DFT results

r2SCAN+rVV10 predicts that the (0001) Bi4GeTe7 surface (space group P-3m1) has a surface energy γ of 0.2 J m-2.
r2SCAN predicts that the (100) surface of Ni5Al6 (space group Immm) (no spin) has a surface energy γ of 1.8 J m-2.
r2SCAN predicts that the (10-10) surface of La3BeAlS7 (space group P63) has a surface energy γ of 0.7 J m-2.
r2SCAN gives the (111) chromium(II) orthosilicate surface (space group Fddd) a surface energy γ of 0.8 J m-2.
r2SCAN gives the (213) Rh2FeSn surface (space group I4/mmm) a surface energy γ of 1.7 J m-2.
r2SCAN gives the (121) LaNi2Ga5 surface (space group Immm) (no spin) a surface energy γ of 1.2 J m-2.
r2SCAN predicts that the (0001) surface of CaAl2Si2-type BaCd2As2 (space group P-3m1) has a surface energy γ of 0.5 J m-2.
r2SCAN+rVV10 gives the (210) surface of AuSb (space group Fm-3m) a surface energy γ of 0.8 J m-2.